First-principles data

Within HSE06 hybrid DFT, SrV2O6 (#12) is found to have a lowest zone-center optical phonon frequency (negative if imaginary) of 72.26 cm-1. CaPtAsN (#129) was studied in BEEF-vdW, where its V/N equals 18 Å3/atom. In4Au4BiSb3 (#215) (in the In4Ni4BiSb3 lattice) was studied in r2SCAN meta-GGA, where its calculated E_gap equals 0.0 eV. MgHfPtPd (F-43m) was studied in r2SCAN+D3(BJ)-ATM, where its E_f equals -0.9 eV per atom.